We ran rev-vdW-DF2 on the elementary step Si3H8* → SiH3SiH2SiH2* + H* on the Si termination of TaSi2(10-12) at 6.5 nm⁻² I precoverage (1.53 nm² cell) (remark: this method missed its lab check on clean surfaces' barriers; the surface itself rearranges; the search may have missed a lower arrangement of the layer; the barrier may be far too high, as the top wasn't joined to the reactant; no saddle, as the path falls straight to the products; further bonds break past the saddle) and found that its peak energy of the proposed reaction pathway with respect to the gaseous reactant is 1.44 eV.
We ran rev-vdW-DF2 on the reaction AlH3(N(CH3)3)* → AlH3* + N(CH3)3* on Al/Co-terminated CoAl(110) precovered with 6.6 Cl per nm² (0.91 nm² cell) (remark: this method missed its lab check on clean surfaces' barriers; no saddle was found on the path) and found that its peak energy of the proposed reaction pathway with respect to the gaseous reactant is -1.78 eV.
We ran RPBE//rev-vdW-DF2 on the elementary step *SiF2I2 → *SiF2I + *I on the Si/Ti-terminated (131) facet of TiSi2 (C54 structure, a < b < c) (remark: it probably has a faster way to split; no saddle, as the path falls straight to the products; a reactant or product has no intact minimum) and found that its peak energy of the proposed reaction pathway with respect to the gaseous reactant is -0.87 eV.
When dissociation of adsorbed SiH3Cl into adsorbed SiH3 and adsorbed Cl on Ni-terminated δ-Ni2Si(100), axes ordered b < a < c, at a CO precoverage of 5.7 nm⁻² (1.05 nm² cell) is calculated with optB88-vdW//rev-vdW-DF2 (remark: the same calculation in rev-vdW-DF2 missed its lab check on clean surfaces' barriers; the barrier may be too high, as the path starts above the reactants' lowest state; the layer rearranges into a higher form than its reference, and a lower one may exist; no saddle was found on the path), the peak energy of the proposed reaction pathway with respect to the gaseous reactant is -0.44 eV and the change in peak energy of the proposed reaction pathway from the clean surface, both referenced to the gas phase is 0.61 eV.
When the reaction Cu(hfac)(cod)* → Cu(cod)* + hfac* on Al-terminated θ-CuAl2(001) precovered with 1.6 CH3CH(CH2)CH3 per nm² (1.83 nm² cell, cod: 1,5-cyclooctadiene, hfac: hexafluoroacetylacetonate) is calculated with optB88-vdW//rev-vdW-DF2 (remark: the same calculation in rev-vdW-DF2 missed its lab check on clean surfaces' barriers; the layer has a lower arrangement that the search missed; the layer rearranges into a lower form than its reference; no saddle was found on the path), the peak energy of the proposed reaction pathway with respect to the gaseous reactant is -3.89 eV.
When the reaction HCOOH* → COOH* + H* on Ru(10-15) precovered with 2.4 Me-amd per nm² (1.69 nm² cell, Me-amd: N,N'-dimethylacetamidinate) is calculated with optB88-vdW//rev-vdW-DF2 (remark: the same calculation in rev-vdW-DF2 missed its lab check on clean surfaces' barriers; any barrier to entering the layer is left out; no saddle, as the path falls straight to the products), the peak energy of the proposed reaction pathway with respect to the gaseous reactant is -0.69 eV.
We ran optB88-vdW//rev-vdW-DF2 on the dissociation of adsorbed HCOOH into adsorbed COOH and H on I-precovered Mo(321) (5.4 I atoms per nm²) (1.11 nm² cell) (remark: the same calculation in rev-vdW-DF2 missed its lab check on clean surfaces' barriers; the layer rearranges into a higher form than its reference, and a lower one may exist; any barrier to entering the layer is left out; no saddle, as the path falls straight to the products) and found that its peak energy of the proposed reaction pathway with respect to the gaseous reactant is -0.22 eV.
When RhCl(PF3)2(a) → RhCl(PF3)(a) + PF3(a) on silicon-precovered rhodium (211) at 4.5 Si nm⁻² (surface cell area 1.78 nm²) is calculated with rev-vdW-DF2 (remark: this method missed its lab check on clean surfaces' barriers; no saddle, as the path falls straight to the products; further bonds break past the saddle), the peak energy of the proposed reaction pathway with respect to the gaseous reactant is -4.19 eV.